Computed values

Rh(EtCp)(chd) adsorbed on Rh(211) precovered with 7.3 CO per nm², 1.78 nm² cell, chd: 1,3-cyclohexadiene
functional: rev-vdW-DF2
shortest Rh(adsorbate)–Rh(surface) bond length: 2.62 Å
closest C(ads)–Rh(surf) contact: 2.16 Å
longest C-C bond length in the adsorbate: 1.54 Å
d_max(Rh-C) within the adsorbate: 2.53 Å